DFT results

crystal, symmetry, functional, remark, ΔE_f [eV per atom]
Sr2PtAuN, "P4/mmm, no. 123", PET-OMat-S (machine-learned potential), -, -0.74
CaAl2Ga4, "I4/mmm, no. 139", PET-MAD-S 1.6 (machine-learned potential), -, -0.14
Zr5ScC3, "Cm, no. 8", PET-OMat-S (machine-learned potential), -, -0.63
CuAuZnSiSe4, "I-4, no. 82", DFT (PBEsol), -, -0.29
MgZrAg, P4/nmm, DFT (PBEsol), -, -0.16
ScAgGa, "P-6m2, no. 187", DFT-LDA, -, -0.51
KBaP, F-43m, RPA@r²SCAN, -, -0.83
GaIn4As5, Cm, HSE06 hybrid DFT, -, -0.37
GaB2NSb2, "P3m1, no. 156", r2SCAN meta-GGA, -, 0.15
NaAgIn2Se3Te, P1, r2SCAN meta-GGA, -, -0.70
Ag2CuAsS4, "I-42m, no. 121", HSE06 hybrid DFT, -, -0.19
RuMo2Al, "Ama2, no. 40", rev-vdW-DF2, doubtful: it includes the strain energy of another functional's geometry, -0.17
ZrTaC, P21/m, vdW-DF2, -, -0.56
NaSrHgBi, "F-43m, no. 216", vdW-DF2, -, -0.64
HfCuAg, "I4mm, no. 107", HSE06 hybrid DFT, doubtful: it includes the strain energy of another functional's geometry, 0.00
Ca2IrZn6, "P-3m1, no. 164", optB88-vdW, -, -0.35